Calculated properties

Crystal	Space group	Case	Theory	Remark	Result	measured
AlSb(1 1 0)	F-43m	t_film = 15.4 Å	HSE06@PBE	-	calculated min. direct gap 1.871 eV	bulk AlSb (F-43m): smallest direct gap = 2.22 eV (300 K, optical)
HfZrW4	F-43m	-	SevenNet-0 (machine-learned potential)	-	ΔHf -0.28 eV atom⁻¹	-
TaVP2	Imm2	-	vdW-DF	doubtful	DOS within ~0.2 eV of EF 0.231 states/eV per atom	-
Nb2W2CN3	Pm	substitutional molybdenum impurity at the tungsten site (Mo_W) (next to 2 C and 4 N), 1 out of 6	PET-OMat-S (machine-learned potential)	-	substitutional energy -0.20 eV	-
In5AlAs2Sb4	P3m1	Si substituting for Sb (site 3 of 4), 1 in 16	AM05	doubtful: it includes the strain energy of another functional's geometry	substitutional energy 0.90 eV	-
HfZrTi2O8	P1	-	DFT (PBE)	-	mass density 6.128 g/cm^3; average nearest-neighbor distance ⟨dNN⟩ 1.922 Å; a-axis length 4.990 Å; unit-cell parameter b 4.997 Å; unit-cell parameter c 5.397 Å; mean Zr–neighbor distance (7 nearest neighbors) 2.167 Å	-
BaSrZr2O6	Imm2	-	DFT-LDA	doubtful	hole effective mass (harmonic mean over directions) 2.381 m0	-
Sn3Si15Ge16Sb2	R3m	distant dopant pair	DFT (PBEsol)	doubtful: it includes the strain energy of another functional's geometry	pair interaction energy E_int (negative values indicate attraction) -0.166 eV	-